First-principles data

At the DFT-LDA level, cation-deficient wurtzite AlN with 2.08% of cation sites vacant to compensate Hf on 6.25% of cation sites ((0001) film, ε$_{xx}$ = ε$_{yy}$ = -3%, single SQS cell (Al$_{44}$Hf$_{3}$N$_{48}$)) (remark: the same calculation in r2SCAN+rVV10 missed its lab check) shows an electromechanical coupling coefficient k_t² of 4.1 %.